First-principles data

Crystal, Space group, Case, Theory, Remark, Result
SrZr₀.₈₇₅Hf₀.₁₂₅O₃, Pnma, random solid solution, HSE, -, theoretical band gap including spin-orbit coupling 5.35 eV; theoretical minimum direct energy gap 5.39 eV; theoretical bowing constant of the band gap 0.18 eV
PbErCuS₃, Cmcm, -, HSE, 4f levels left out, theoretical band gap including spin-orbit coupling 2.05 eV; theoretical lowest direct energy gap with spin–orbit effects 2.39 eV
K₃Tm₂BiTe₆, C2/m, -, HSE, 4f levels left out, theoretical band gap including spin-orbit coupling 1.93 eV; theoretical lowest direct energy gap with spin–orbit effects 1.94 eV
HgIrCl₆, C2, -, r²SCAN+rVV10, -, theoretical band gap including spin-orbit coupling 0.12 eV
Na₃Tm₂BiS₆, C2/m, -, HSE, 4f levels left out, theoretical band gap including spin-orbit coupling 3.12 eV; theoretical lowest direct energy gap with spin–orbit effects 3.13 eV
Li₃PmBi₂S₆, C2/m, -, HSE, 4f levels left out, theoretical band gap including spin-orbit coupling 2.04 eV; theoretical lowest direct energy gap with spin–orbit effects 2.35 eV
NaLi₂IrCl₈, P-1, -, r²SCAN+rVV10, -, theoretical band gap including spin-orbit coupling 0.13 eV
Ba₁.₅Sr₁.₅GeO, Pnma, random solid solution, HSE, -, theoretical band gap including spin-orbit coupling 0.58 eV; theoretical bowing constant of the band gap 0.23 eV
Ra₂La₃Cu₂AmO₁₀, Amm2, -, r²SCAN+U, -, theoretical band gap including spin-orbit coupling 0.32 eV
K₂HoBiS₄, P2/m, -, r²SCAN+rVV10, 4f levels left out, theoretical band gap including spin-orbit coupling 1.94 eV; theoretical lowest direct energy gap with spin–orbit effects 2.03 eV
Rb₃PrBi₂Se₆, C2/m, -, r²SCAN+rVV10, 4f levels left out, theoretical band gap including spin-orbit coupling 1.71 eV; theoretical lowest direct energy gap with spin–orbit effects 1.76 eV
CsPuTaO₆, Imma, -, r²SCAN+U, -, theoretical band gap including spin-orbit coupling 0.80 eV
TbBiBr₆, C2, -, HSE, 4f levels left out, theoretical band gap including spin-orbit coupling 3.25 eV; theoretical lowest direct energy gap with spin–orbit effects 3.32 eV
TlPbNdBr₆, P-31c, -, HSE, 4f levels left out, theoretical band gap including spin-orbit coupling 3.59 eV; theoretical lowest direct energy gap with spin–orbit effects 3.59 eV
Tl3La2PmS6, C2/m, -, HSE, 4f levels left out, theoretical band gap including spin-orbit coupling 2.42 eV; theoretical lowest direct energy gap with spin–orbit effects 2.68 eV
TlErMgBr6, P-31c, -, r²SCAN+rVV10, 4f levels left out, theoretical band gap including spin-orbit coupling 3.84 eV; theoretical lowest direct energy gap with spin–orbit effects 3.86 eV